First-principles data

Crystal  Symmetry  Functional  Result
CsAgTe (cesium silver telluride)  P2_13  r²SCAN+rVV10  magnetic moment per atom 0.00 Bohr magnetons per atom
Ru2InGa3  C2  r2SCAN  E_f -0.27 eV/atom